Formula & Symmetry & System & Functional & Mean electron mass [m_e] \\
\hline
AsSe$_3$Tl$_3$ & #160 & under biaxial strain of +1% in the (10$\bar{1}$0) plane & DFT-PBE & 0.40 \\
HfO$_8$Zr$_3$ & #47 & at a pressure of 6 GPa & DFT-PBE & 0.82 \\
S & #152 & - & SCAN & 1.33 \\
C$_2$PtRb$_2$ & #164 & lattice parameters set to Cs$_2$PtC$_2$ values & PW91 & 0.29 \\